DFT results

formula, symmetry, case, theory, remark, result
Cu2HgSnTe2Se2, C2, CB electrons, HSE06 + SOC, -, Seebeck coefficient at room temperature and a carrier concentration of 1e+18 cm⁻³ -143 uV/K; Seebeck coefficient at room temperature and a carrier concentration of 1e+19 cm⁻³ -77 uV/K; Seebeck coefficient at room temperature and a carrier concentration of 1e+20 cm⁻³ -47 uV/K
BaAl2P2, P2_1/c, p-type carriers, r2SCAN + SOC, "The undoped crystal's own electrons and holes change the coefficient by 10 μV/K or more up to 10¹⁸ per cm³ at 900 K, and the second set's often at heavier doping and lower temperature too. Those values hang on the gap, and on giving electrons and holes the same relaxation time. r2SCAN usually makes a gap too narrow. HSE06 gives these bands a gap of 1.56 eV", Seebeck coefficient at room temperature and a carrier concentration of 1e+18 cm⁻³ 588 uV/K; Seebeck coefficient at room temperature and a carrier concentration of 1e+19 cm⁻³ 390 uV/K; Seebeck coefficient at room temperature and a carrier concentration of 1e+20 cm⁻³ 194 uV/K; Seebeck coefficient at room temperature and a carrier concentration of 1e+21 cm⁻³ 41 uV/K
Cs3AuGe4, Pmmn, CB electrons, HSE06 + SOC, -, Seebeck coefficient at room temperature and a carrier concentration of 1e+18 cm⁻³ -502 uV/K; Seebeck coefficient at room temperature and a carrier concentration of 1e+19 cm⁻³ -306 uV/K; Seebeck coefficient at room temperature and a carrier concentration of 1e+20 cm⁻³ -129 uV/K; Seebeck coefficient at room temperature and a carrier concentration of 1e+21 cm⁻³ -28 uV/K
BiTe2, C2/m, p-type carriers, HSE06 + SOC, -, Seebeck coefficient at room temperature and a carrier concentration of 1e+18 cm⁻³ 316 uV/K; Seebeck coefficient at room temperature and a carrier concentration of 1e+19 cm⁻³ 181 uV/K; Seebeck coefficient at room temperature and a carrier concentration of 1e+20 cm⁻³ 88 uV/K; Seebeck coefficient at room temperature and a carrier concentration of 1e+21 cm⁻³ 40 uV/K
Bi4V2O11, Cm, p-type carriers, HSE06 + SOC, -, Seebeck coefficient at room temperature and a carrier concentration of 1e+18 cm⁻³ 648 uV/K; Seebeck coefficient at room temperature and a carrier concentration of 1e+19 cm⁻³ 450 uV/K; Seebeck coefficient at room temperature and a carrier concentration of 1e+20 cm⁻³ 256 uV/K; Seebeck coefficient at room temperature and a carrier concentration of 1e+21 cm⁻³ 100 uV/K
C4H8Cl2GeO2, C2/c, p-type carriers, r2SCAN + SOC, -, Seebeck coefficient at room temperature and a carrier concentration of 1e+18 cm⁻³ 671 uV/K; Seebeck coefficient at room temperature and a carrier concentration of 1e+19 cm⁻³ 473 uV/K; Seebeck coefficient at room temperature and a carrier concentration of 1e+20 cm⁻³ 278 uV/K; Seebeck coefficient at room temperature and a carrier concentration of 1e+21 cm⁻³ 111 uV/K
Y2ZnPtO6, P21/c, electrons, HSE06 + SOC, -, Seebeck coefficient at room temperature and a carrier concentration of 1e+18 cm⁻³ -619 uV/K; Seebeck coefficient at room temperature and a carrier concentration of 1e+19 cm⁻³ -422 uV/K; Seebeck coefficient at room temperature and a carrier concentration of 1e+20 cm⁻³ -230 uV/K; Seebeck coefficient at room temperature and a carrier concentration of 1e+21 cm⁻³ -79 uV/K
CsSb2S4, P-1, p-type carriers, r2SCAN + SOC, -, Seebeck coefficient at room temperature and a carrier concentration of 1e+18 cm⁻³ 546 uV/K; Seebeck coefficient at room temperature and a carrier concentration of 1e+19 cm⁻³ 349 uV/K; Seebeck coefficient at room temperature and a carrier concentration of 1e+20 cm⁻³ 163 uV/K; Seebeck coefficient at room temperature and a carrier concentration of 1e+21 cm⁻³ 46 uV/K